Calculated properties

amorphous SiO2 with 4.1 OH per 100 Å² of surface, Mo(CO)6 adsorbed on a full inhibitor layer of benzotriazole (bound by benzotriazole + OH* → C6H4N3* + H2O; 2.1 per nm²), 1.45 nm² surface unit cell, gas-phase pressure of 10 Pa
functional: transition-state theory on ωB97M-V//r²SCAN+rVV10
remark: not checked against measurements; one patch of a glass that a learned potential made; the slab has a lower form; with estimated vibrations
log10 of the fractional coverage of physisorbed or chemisorbed intact molecules in equilibrium with the gas at 250 °C, not counting reactions: -5.8

a-Si3N4 with an areal density of 4.3 per nm² for NH2 and 4.3 per nm² for NH, MoCl5 adsorbed on a full inhibitor layer of 2,2,6,6-tetramethyl-3,5-heptanedione (enol) (bound by Hthd + NH2* → C11H19O2* + NH3; 1.7 per nm²), less one molecule per cell,, 1.16 nm² surface unit cell, gas-phase pressure of 10 Pa
functional: transition-state theory on optB88-vdW//r²SCAN+rVV10
remark: not checked against measurements; one patch of a glass that a learned potential made; the adsorbed precursor is ionized, so this holds only at about one per cell; the reference layer relaxed to a lower form; the slab has a lower form; with estimated vibrations
log10 of the fractional coverage of physisorbed or chemisorbed intact molecules in equilibrium with the gas at 400 °C, not counting reactions: -3.6

clean (100) surface of TiN, acetic acid adsorbed, 1.16 nm² surface unit cell, gas-phase pressure of 10 Pa
functional: transition-state theory on rev-vdW-DF2//r²SCAN+rVV10
remark: not checked against measurements; its electronic state is in doubt
log10 of the fractional coverage of physisorbed or chemisorbed intact molecules in equilibrium with the gas at 250 °C, not counting reactions: -3.1

bare Ru(0001), p-toluidine adsorbed, 1.01 nm² cell, gas at 10 Pa
functional: transition-state theory on rev-vdW-DF2//r²SCAN+rVV10
remark: this method missed its lab check on desorption
log10 of the fractional coverage of physisorbed or chemisorbed intact molecules in equilibrium with the gas at 250 °C, not counting reactions: 0.0

amorphous Al2O3 with 7.2 OH per 100 Å² of surface, tricarbonyl(trimethylenemethane)ruthenium adsorbed on a full inhibitor layer of (dimethylamino)trimethylsilane (bound by SiMe3(NMe2) + H* → SiC3H9* + C2H7N; 2.7 per nm²), 1.11 nm² surface unit cell, gas-phase pressure of 10 Pa
functional: transition-state theory on r²SCAN+rVV10
remark: not checked against measurements; one patch of a glass that a learned potential made; the slab has a lower form; with estimated vibrations
log10 of the fractional coverage of physisorbed or chemisorbed intact molecules in equilibrium with the gas at 250 °C, not counting reactions: -8.1

bare Cu(111), tricarbonyl(trimethylenemethane)ruthenium adsorbed on a full inhibitor layer of ethanethiol (bound by EtSH → C2H5S* + ½ H2; 6.1 per nm²), less one molecule per cell,, 1.48 nm² cell, gas at 10 Pa
functional: transition-state theory on optB88-vdW//r²SCAN+rVV10
remark: not checked against measurements; with estimated vibrations
log10 of the fractional coverage of physisorbed or chemisorbed intact molecules in equilibrium with the gas at 250 °C, not counting reactions: -7.8

W(110) (clean surface), methoxo(methyl)bis(methylcyclopentadienyl)hafnium adsorbed on a full inhibitor layer of acetic acid (bound by AcOH → C2H3O2* + ½ H2; 7.4 per nm²), less one molecule per cell,, 1.48 nm² surface unit cell, gas-phase pressure of 10 Pa
functional: transition-state theory on rev-vdW-DF2//r²SCAN+rVV10
remark: not checked against measurements; with estimated vibrations
log10 of the fractional coverage of physisorbed or chemisorbed intact molecules in equilibrium with the gas at 250 °C, not counting reactions: -11.4

bare Mo(110), bis(tert-butylimido)bis(dimethylamido)molybdenum adsorbed on a full inhibitor layer of ethanol (bound by EtOH → C2H5O* + ½ H2; 5.9 per nm²), less one molecule per cell,, 1.54 nm² cell, gas at 10 Pa
functional: transition-state theory on optB88-vdW//r²SCAN+rVV10
remark: not checked against measurements; the reference layer relaxed to a lower form; with estimated vibrations
log10 of the fractional coverage of physisorbed or chemisorbed intact molecules in equilibrium with the gas at 250 °C, not counting reactions: -7.3